[hybrid DFT (HSE06)] interstitial O in amorphous Ga-Zn-O with an Ga/Zn atomic ratio of 1/5, at a site where it rests at charge 0 as a peroxide ion, with O bonded to Zn at 2.03 Å, Zn at 2.04 Å, Zn at 2.06 Å, and O bonded to Zn at 1.93 Å, Zn at 2.10 Å, Fermi level at the conduction band minimum, against ½O2 (remark: a learned potential made the glass; not checked against measurements, and a related check on crystals missed; one site in one model): formation energy (charge 0) = 0.65 eV, formation energy (charge -2) = -1.21 eV
[rev-vdW-DF2] Mo(PF3)2 adsorbed on Si-terminated tetragonal MoSi2(112) (remark: this method missed its lab check): formation energy (against Mo(s), HF(g), PH3(g) and H2(g)) = -5.40 eV
[DD-PBE0] an interstitial N2 molecule in amorphous In-Zn oxide (In:Zn = 2:1), at a site beside a void where it rests at charge 0 as an N2 molecule, with N bonded to Zn at 2.35 Å, and N bonded to Zn at 2.23 Å, Fermi level at the conduction band minimum, against N2 gas (remark: a learned potential made the glass; not checked against measurements; without dispersion; one site in one model): formation energy (charge 0) = 1.56 eV
[rev-vdW-DF2] Ir(acac)(CO) adsorbed on Ir(111), acac: acetylacetonate (remark: this method missed its lab check): formation energy (against Ir(s), CH4(g), H2O(g) and H2(g)) = 6.11 eV
[r2SCAN+rVV10//rev-vdW-DF2] CH₂C(CH)O_ads on ruthenium (101̄1) (remark: the same calculation in rev-vdW-DF2 missed its lab check): formation energy (against CH4(g), H2O(g) and H2(g)) = 2.55 eV
[DFT (r2SCAN)] F interstitial in low-density amorphous InGaZnO₄ (4.75 g/cm³), fluoride site in the -1 state, cation–F distances 2.19 Å (Zn), 2.22 Å (In), 2.37 Å (Zn), EF at the CB edge, vs. ½F₂ (remark: a learned potential made the glass; not checked against measurements; one site in one model): formation energy (charge -1) = -3.35 eV
[rev-vdW-DF2] SiH2N(CH3)2 adsorbed on Mo(110) (remark: this method missed its lab check): formation energy (against CH4(g), NH3(g), SiH4(g) and H2(g)) = -0.98 eV
[DFT (r2SCAN)] Cl on O's site in amorphous In-Zn oxide (In:Zn = 1:2), at an O site originally bonded to Zn at 2.02 Å, Zn at 2.04 Å, In at 2.09 Å, In at 2.16 Å, Fermi level at the conduction band minimum, against ½Cl2 and ½O2 (remark: a learned potential made the glass; not checked against measurements; one site in one model; in a larger cell the conduction band may take its electrons): formation energy (charge -1) = 4.00 eV
[optB88-vdW//rev-vdW-DF2] NH2 adsorbed on N/Ti-terminated TiN(100) (remark: the same calculation in rev-vdW-DF2 missed its lab check): formation energy (against NH3(g) and H2(g)) = -0.44 eV
[rev-vdW-DF2] cyclo[BBB]* on Rh(111) (remark: this method missed its lab check; some starts fell apart, so it may be short-lived): formation energy (against BH3(g) and H2(g)) = -2.95 eV
[hybrid DFT (HSE06)] an O vacancy holding two H in amorphous In-Ga-Zn oxide (In:Ga:Zn = 4:2:3), mean over sites, Fermi level at the conduction band minimum, against ½O2 and ½H2 (remark: a learned potential made the glass; not checked against measurements): formation energy (charge +2) = 2.21 eV, formation energy (charge 0) = 3.82 eV
[hybrid DFT (HSE06)] substitutional F on the O site in amorphous In-Zn-O (In:Zn = 5:1), at an O site with original In–O bond lengths of 2.04, 2.11 and 2.15 Å, EF at the CBM, referenced to ½F₂ and ½O₂ (remark: a learned potential made the glass; not checked against measurements; one site in one model): formation energy (charge +1) = -1.74 eV
[hybrid DFT (HSE06)] N₂ interstitial in amorphous In-Ga oxide with a cation ratio of In:Ga = 3:1, at the edge of a void, where it stays intact as N₂ at net charge 0, one N attached to In at 2.40 Å and the other with no metal neighbor, electron chemical potential at the CBM, N₂ gas reservoir (remark: a learned potential made the glass; not checked against measurements; without dispersion; one site in one model; includes a lasting rearrangement of the glass): formation energy (charge 0) = 1.89 eV
[HISS] extra H atom at an interstitial site near the amorphous Al₂O₃/amorphous InGaZn₄O₇ interface, 1.5 Å from interface 2 in a-Al₂O₃, bonded to 1 O for q = +1 and to 2 Al for q = -1, EF at the VBM of a-InGaZn₄O₇, relative to H₂ molecules (remark: one site in one model; not checked against measurements): formation energy (charge 0) = 2.43 eV, formation energy (charge -1) = 4.42 eV
[DD-PBE0] an interstitial N2 molecule in amorphous In-Ga-Zn oxide (In:Ga:Zn = 2:3:1), at a site beside a void where it rests at charge 0 as an N2 molecule, with N bonded to no metal, and N bonded to no metal, Fermi level at the conduction band minimum, against N2 gas (remark: a learned potential made the glass; not checked against measurements; without dispersion; one site in one model; includes a lasting rearrangement of the glass): formation energy (charge 0) = 1.36 eV
[hybrid DFT (HSE06)] interstitial H near the interface of amorphous Al2O3 on β-Ga2O3(-201), 1.1 Å into the amorphous Al2O3 from interface 2, bonded to 1 O at charge +1, bonded to 1 Ga at charge -1, Fermi level at the VBM of β-Ga2O3, against H2 molecules (remark: one site in one model; not checked against measurements): formation energy (charge +1) = -3.36 eV, formation energy (charge -1) = 4.54 eV
[DFT (r2SCAN)] O-vacancy defect near the interface between GeO₂ and Ge(001), 0.8 Å into the Ge from interface 2, at a site bonded to 2 Ge, Fermi level at the VBM of Ge, against O2 molecules (remark: one site in one model; not converged with the cell's size; not checked against measurements): formation energy (charge -1) = 3.70 eV, formation energy (charge -2) = 4.27 eV
[hybrid DFT (HSE06)] hydrogen interstitial near the interface of nitrided SiO₂ on polar 4H-SiC surfaces, 1.2 Å into the amorphous SiO2 from interface 2, the C face, (000-1), of 4H-SiC against nitrided SiO2, bonded to 1 N at charge +1, bonded to 1 C at charge -1, Fermi level at the VBM of 4H-SiC, against H2 molecules (remark: one site in one model; not checked against measurements): formation energy (charge +1) = -1.64 eV
[optB88-vdW//rev-vdW-DF2] SiBrCl2 adsorbed on Si-terminated TaSi2(10-12) (remark: the same calculation in rev-vdW-DF2 missed its lab check; some starts fell apart, so it may be short-lived): formation energy (against HCl(g), SiH4(g), HBr(g) and H2(g)) = -3.45 eV
[HISS] F on O's site in amorphous In-Ga oxide (In:Ga = 2:1), at an O site originally bonded to Ga at 1.92 Å, Ga at 1.94 Å, In at 2.06 Å, Fermi level at the conduction band minimum, against ½F2 and ½O2 (remark: a learned potential made the glass; not checked against measurements; one site in one model): formation energy (charge -1) = 0.60 eV
[RPBE//rev-vdW-DF2] OCFO_ads on copper (111) (remark: the same calculation in rev-vdW-DF2 missed its lab check): formation energy (against H2O(g), CH4(g), HF(g) and H2(g)) = 2.69 eV
[optB88-vdW//rev-vdW-DF2] AlClI₃/Al₃Sc(111) with mixed Al/Sc termination (remark: the same calculation in rev-vdW-DF2 missed its lab check; some starts fell apart, so it may be short-lived): formation energy (against Al(s), HCl(g), HI(g) and H2(g)) = -6.62 eV
[r2SCAN+rVV10//rev-vdW-DF2] Ti(C2H4)I3 adsorbed on Al-terminated γ-TiAl(110) (remark: the same calculation in rev-vdW-DF2 missed its lab check; some starts fell apart, so it may be short-lived; the slab's lower magnetic state isn't used): formation energy (against Ti(s), CH4(g), HI(g) and H2(g)) = -3.93 eV
[r2SCAN+rVV10//rev-vdW-DF2] Ti(N(CH3)2)3Cp adsorbed on Al-terminated Al3Ti(110) (remark: the same calculation in rev-vdW-DF2 missed its lab check): formation energy (against Ti(N(CH3)2)3Cp(g)) = -1.19 eV, formation energy (against Ti(s), CH4(g), NH3(g) and H2(g)) = 9.47 eV